Simulation summary

At the r2SCAN+rVV10 level, perovskite SrTiO3 ((111) film clamped to the lattice of BaSnO3, space group Cc) (remark: not checked against measurements) shows a strain energy E_strain relative to the zero-stress cell of 350.6 meV per formula unit, an in-plane stress (σ_xx + σ_yy)/2 (tensile positive) of 14.2 GPa and a biaxial strain ε (ε > 0 for tension) of 5.74 %.
According to PBEsol, rutile TiO2 with 2 Al_Ti and 1 V_O per 8-f.u. cell (lowest-energy config. found, (110) film strained to match IrO2, s.g. Cm) (remark: not checked against measurements) has a strain energy E_strain relative to the zero-stress cell of 113.6 meV per formula unit, an in-plane stress (σ_xx + σ_yy)/2 (tensile positive) of 7.9 GPa, an in-plane misfit strain from the basal lattice constant (tensile positive) of -1.66 % and an in-plane strain imposed via lattice parameter c (positive = tensile) of 7.02 %.
At the PBEsol level, Sr4Ti3O10 in the Ruddlesden-Popper structure ((001) film clamped to the lattice of SrVO3, space group Cmce) (remark: not checked against measurements) shows a strain energy E_strain relative to the zero-stress cell of 155.9 meV per formula unit, an in-plane stress (σ_xx + σ_yy)/2 (tensile positive) of -6.0 GPa and a biaxial strain ε (ε > 0 for tension) of -1.96 %.
According to LDA, perovskite SrZrO3 ((001) film at -1% biaxial strain, space group P21/m) (remark: not checked against measurements) has a strain energy E_strain relative to the zero-stress cell of 12.6 meV per formula unit and an in-plane stress (σ_xx + σ_yy)/2 (tensile positive) of -3.2 GPa.
According to PBEsol, perovskite LaAlO3 ((001) film at +2% biaxial strain, space group Imma) (remark: not checked against measurements) has a strain energy E_strain relative to the zero-stress cell of 41.5 meV per formula unit and an in-plane stress (σ_xx + σ_yy)/2 (tensile positive) of 6.3 GPa.
According to r2SCAN+rVV10, rock-salt MgO with 1 Be for Mg in 16 formula units ((111) film at +2% biaxial strain, space group Cm) (remark: not checked against measurements) has a strain energy E_strain relative to the zero-stress cell of 17.0 meV per formula unit and an in-plane stress (σ_xx + σ_yy)/2 (tensile positive) of 7.2 GPa.
At the LDA level, rutile TiO2 with 2 Sc_Ti and 1 V_O per 8-f.u. cell (Imm2 configuration, lowest in energy of those found, (001) film with biaxial strain η = +2%) (remark: not checked against measurements) shows a strain energy E_strain relative to the zero-stress cell of 23.1 meV per formula unit and an in-plane stress (σ_xx + σ_yy)/2 (tensile positive) of 5.5 GPa.
At the r2SCAN+rVV10 level, Sr3Ti2O7 in the Ruddlesden-Popper structure ((001) film at +2% biaxial strain, space group Fmm2) (remark: not checked against measurements; functionals give different space groups) shows a strain energy E_strain relative to the zero-stress cell of 109.4 meV per formula unit and an in-plane stress (σ_xx + σ_yy)/2 (tensile positive) of 5.0 GPa.
According to r2SCAN+rVV10, perovskite SrTiO3:Ca (4 Ca_Sr per 8 f.u.) (one quasi-random cell, (001) film at -1% biaxial strain, space group Pm) (remark: not checked against measurements; the perovskite cell's tilts and polarity may come from its cation order; for one orientation of the dopants) has a strain energy E_strain relative to the zero-stress cell of 14.8 meV per formula unit.
At the LDA level, perovskite SrTiO3 ((111) film at +3% biaxial strain, space group Cc) (remark: not checked against measurements) shows a strain energy E_strain relative to the zero-stress cell of 106.4 meV per formula unit and an in-plane stress (σ_xx + σ_yy)/2 (tensile positive) of 9.5 GPa.
According to PBEsol, anatase TiO2 with 1 Ti replaced by Sn in a supercell of 8 formula units ((001) film, -2% epitaxial strain, P-42m structure) (remark: not checked against measurements) has a strain energy E_strain relative to the zero-stress cell of 23.3 meV per formula unit and an in-plane stress (σ_xx + σ_yy)/2 (tensile positive) of -5.3 GPa.
According to r2SCAN+rVV10, TiO2 (rutile) ((111) film, -0.5% epitaxial strain, C2/m structure) (remark: not checked against measurements) has a strain energy E_strain relative to the zero-stress cell of 2.1 meV per formula unit and an in-plane stress (σ_xx + σ_yy)/2 (tensile positive) of -2.3 GPa.